Relaxed structures from a DFT study of Re on In's site in InAl3As4 (P-43m)

They can include metastable forms and reference structures, such as a clean host or a free molecule. Learned potentials proposed many of the starting structures, and made any amorphous part.

A periodic cell (Al18As24In5Re, charge -2, net moment 2 μB), relaxed in DD-RSH-CAM:
48
Lattice="-5.7807 -5.7807 5.7807 -5.7807 5.7807 5.7807 -5.7807 0 -11.5614" pbc="T T T"
As -7.207 -1.338 -10.134
As -7.328 1.529 -7.289
Al -8.726 -2.976 -5.767
In -5.809 0.009 -5.808
Al -8.716 2.973 -5.82
As -10.134 -4.444 -4.354
As -7.317 -1.518 -4.301
As -10.062 1.54 -4.293
Al -11.544 -2.973 -2.95
Al -5.798 -2.877 -2.89
Al -14.45 -0.025 -2.887
Al -8.685 0.014 -2.914
Al -2.876 0.02 -2.886
Al -11.595 2.963 -2.941
As -7.28 -4.274 -1.488
As -10.063 -1.521 -1.539
As -4.277 -1.501 -1.519
As -13.058 1.521 -1.538
As -7.281 1.505 -1.511
As -10.051 4.276 -1.508
Al -8.669 -2.869 0.001
In -11.568 -0.001 -0.028
In -5.766 0.002 0.019
Al -8.671 2.896 -0.002
As -10.063 -4.276 1.485
As -13.061 -1.498 1.513
As -7.27 -1.517 1.534
As -10.062 1.505 1.507
As -4.282 1.523 1.535
As -7.288 4.279 1.5
Al -5.794 -2.976 2.942
Al -11.545 -2.878 2.883
Al -14.464 0.02 2.88
Al -8.654 0.015 2.907
Al -2.888 -0.026 2.88
Al -5.748 2.965 2.937
As -7.206 -4.445 4.348
As -10.021 -1.52 4.291
As -4.277 -1.539 4.276
As -7.278 1.539 4.289
Al -8.612 -2.975 5.76
In -11.529 0.007 5.795
In -5.777 -0.016 5.775
Al -8.624 2.971 5.816
As -7.278 -1.534 7.276
As -10.012 1.526 7.281
As -10.133 -1.335 10.128
Re -11.56 0 11.558

A periodic cell (Al18As24In5Re, charge -1, net moment 3 μB), relaxed in DD-RSH-CAM:
48
Lattice="-5.7807 -5.7807 5.7807 -5.7807 5.7807 5.7807 -5.7807 0 -11.5614" pbc="T T T"
As -7.334 1.518 -7.286
Al -8.721 -2.978 -5.776
In -5.82 -0.006 -5.805
Al -8.719 2.958 -5.814
As -10.105 -4.444 -4.319
As -7.328 -1.531 -4.304
As -10.073 1.531 -4.298
Al -11.559 -2.975 -2.939
Al -5.806 -2.893 -2.903
Al -8.696 0.001 -2.919
Al -2.916 -0.014 -2.918
Al -5.78 2.888 -2.897
Al -11.594 2.952 -2.941
As -7.285 -4.282 -1.495
As -10.071 -1.534 -1.545
As -4.297 -1.513 -1.522
As -13.059 1.514 -1.543
As -7.296 1.491 -1.517
As -10.064 4.265 -1.507
Al -8.682 -2.887 -0.007
In -11.569 -0.011 -0.033
In -5.79 -0.011 0.013
Re -0.008 -0.003 -0.009
Al -8.681 2.88 -0.008
As -10.08 -4.282 1.48
As -13.066 -1.51 1.502
As -7.288 -1.533 1.528
As -1.473 -1.348 1.454
As -10.067 1.492 1.5
As -4.305 1.515 1.527
As -7.297 4.269 1.488
Al -5.805 -2.979 2.922
Al -14.447 -0.014 2.9
Al -8.668 0.001 2.901
Al -2.928 -0.013 2.901
Al -5.772 2.952 2.923
As -7.26 -4.448 4.306
As -4.296 -1.551 4.278
As -10.033 -1.535 4.283
As -7.291 1.53 4.282
Al -8.642 -2.978 5.76
In -11.54 -0.007 5.781
In -5.789 -0.015 5.769
Al -8.646 2.958 5.798
As -7.283 -1.546 7.263
As -10.029 1.515 7.268
Al -8.654 -0.013 8.642
As -10.11 -1.351 10.087

A periodic cell (Al18As24In5Re, charge -1, net moment 5 μB), relaxed in DD-RSH-CAM:
48
Lattice="-5.7807 -5.7807 5.7807 -5.7807 5.7807 5.7807 -5.7807 0 -11.5614" pbc="T T T"
As -7.297 1.498 -7.299
Al -8.712 -2.922 -5.777
In -5.789 -0.01 -5.804
Al -8.708 2.894 -5.815
As -10.1 -4.317 -4.31
As -7.299 -1.514 -4.298
As -10.062 1.496 -4.284
Al -11.566 -2.919 -2.928
Al -5.796 -2.887 -2.894
Al -8.683 -0.012 -2.901
Al -2.883 0.01 -2.883
Al -11.595 2.889 -2.924
As -7.297 -4.281 -1.509
As -10.078 -1.517 -1.517
As -4.269 -1.522 -1.512
As -13.079 1.498 -1.506
As -7.298 1.504 -1.517
As -10.068 4.258 -1.531
Al -8.682 -2.887 -0.007
In -11.577 -0.011 -0.005
In -5.783 -0.01 -0.017
Re -0.01 -0.003 -0.009
Al -8.681 2.895 -0.008
As -10.068 -4.282 1.494
As -13.093 -1.519 1.493
As -7.283 -1.514 1.498
As -10.066 1.504 1.499
As -4.285 1.498 1.49
As -7.293 4.261 1.512
Al -11.57 -2.886 2.876
Al -5.798 -2.92 2.91
Al -14.479 0.01 2.865
Al -8.681 -0.012 2.882
Al -2.883 -0.021 2.859
Al -5.771 2.889 2.906
As -7.263 -4.317 4.293
As -10.061 -1.518 4.279
As -4.277 -1.512 4.261
As -7.302 1.495 4.268
As -4.322 4.3 4.298
Al -8.65 -2.922 5.762
In -11.571 -0.01 5.781
In -5.789 -0.015 5.77
Al -8.656 2.894 5.799
As -7.26 4.302 7.245
As -7.304 -1.507 7.282
As -10.067 1.497 7.282
Al -8.7 -0.02 8.686

A periodic cell (Al18As24In5Re, charge +1, net moment 3 μB), relaxed in DD-RSH-CAM:
48
Lattice="-5.7807 -5.7807 5.7807 -5.7807 5.7807 5.7807 -5.7807 0 -11.5614" pbc="T T T"
As -7.287 1.519 -7.279
Al -8.654 -2.908 -5.847
In -5.774 -0.006 -5.777
Al -8.649 2.92 -5.766
As -10.122 -4.397 -4.429
As -13.05 -1.501 -4.289
As -7.305 -1.533 -4.303
As -10.042 1.52 -4.297
Al -11.52 2.958 -2.953
Al -11.58 -2.938 -2.943
Al -8.666 -0.007 -2.912
Al -2.892 -0.037 -2.872
Al -14.395 0.051 -2.94
Al -5.762 2.877 -2.885
As -10.041 -1.559 -1.563
As -13.015 1.547 -1.57
As -7.302 -4.285 -1.544
As -4.312 -1.506 -1.509
As -15.81 -1.357 -1.46
As -7.283 1.491 -1.509
As -10.039 4.288 -1.515
In -11.526 -0.004 -0.063
Al -8.664 -2.91 -0.009
In -5.797 -0.006 0.036
Al -8.662 2.885 -0.009
As -1.514 -1.347 1.439
As -10.029 -4.286 1.522
As -7.284 -1.557 1.542
As -13.013 -1.502 1.485
As -10.044 1.491 1.489
As -4.316 1.545 1.549
As -7.285 4.294 1.493
Al -14.436 -0.04 2.85
Al -5.752 -2.941 2.923
Al -8.662 -0.006 2.89
Al -2.933 0.052 2.92
Al -11.568 2.876 2.863
Al -5.81 2.957 2.929
As -10.023 -1.532 4.279
As -4.276 -1.508 4.266
As -7.286 1.521 4.277
As -7.217 -4.394 4.417
Al -8.676 2.922 5.748
Al -8.678 -2.903 5.829
In -11.55 -0.002 5.751
In -5.771 0.011 5.767
Re -5.771 5.708 5.766
As -10.04 1.52 7.262

A periodic cell (Al18As24In5Re, charge +1, net moment 1 μB), relaxed in DD-RSH-CAM with forces of up to 0.19 eV/Å left:
48
Lattice="-5.7807 -5.7807 5.7807 -5.7807 5.7807 5.7807 -5.7807 0 -11.5614" pbc="T T T"
Al -8.645 0.045 -8.684
As -7.291 1.534 -7.27
Al -8.666 -2.895 -5.836
In -5.776 -0.002 -5.777
Al -8.68 2.916 -5.753
As -10.158 -4.374 -4.41
As -13.075 -1.488 -4.263
As -7.294 -1.53 -4.302
As -10.035 1.489 -4.28
Al -11.585 -2.9 -2.909
Al -8.649 -0.017 -2.899
Al -2.873 -0.03 -2.876
Al -11.503 2.914 -2.926
Al -5.766 2.877 -2.89
As -13.041 1.535 -1.554
As -7.299 -4.289 -1.545
As -10.035 -1.541 -1.539
As -4.293 -1.505 -1.512
As -7.278 1.494 -1.506
As -10.044 4.284 -1.51
As -15.94 -1.391 -1.395
In -11.536 -0.004 -0.051
Al -8.664 -2.919 -0.01
In -5.786 -0.004 0.026
Al -8.663 2.883 -0.01
As -10.03 -4.29 1.523
As -13.031 -1.501 1.49
As -7.289 -1.539 1.514
As -10.049 1.495 1.486
As -4.288 1.537 1.535
As -7.283 4.288 1.487
Al -5.746 -2.902 2.885
Al -14.453 -0.031 2.854
Al -8.678 -0.018 2.876
Al -11.565 2.877 2.867
Al -5.826 2.917 2.905
As -4.254 -1.494 4.24
As -10.032 -1.533 4.276
As -7.293 1.489 4.259
As -7.171 -4.375 4.391
In -11.549 -0.005 5.749
Al -8.648 2.912 5.734
Al -8.66 -2.895 5.814
In -5.772 0.01 5.768
Re -5.778 5.777 5.776
As -10.04 1.531 7.25
As -7.176 4.384 7.163
Al -8.684 0.046 8.665
